compound, system, method, lowest optical phonon at the zone centre (negative if imaginary) [cm⁻¹]
rhombohedral In2O3, [1-100]–[0001] shear strain: +4.5%, GGA-PBEsol, 119.7